| crystal | symmetry | theory | remark | a-axis lattice constant [angstrom] | lattice parameter c [angstrom] | mass density [g/cm3] | average nearest-neighbour interatomic distance [angstrom] | average distance from Co to its 8 nearest neighbors [angstrom] |
|---|---|---|---|---|---|---|---|---|
| tetragonal FeCo3Ga4 | P4/mmm | r2SCAN | doubtful | 2.833 | 11.94 | 8.866 | 2.480 | 2.462 |